{"compound": "alpha-TiPt", "method": "PBE", "formation enthalpy [eV atom⁻¹]": -0.93}
{"compound": "MoMnP2", "space_group": "P-3m1", "method": "PET-OMat-S (machine-learned potential)", "shear modulus (VRH average) [GPa]": 105.5, "Hill-averaged Young's modulus [GPa]": 260.7, "elastic stiffness c11 [GPa]": 218.7, "elastic stiffness c12 [GPa]": 83.43, "elastic stiffness c13 [GPa]": 157.6, "elastic stiffness c33 [GPa]": 370.8}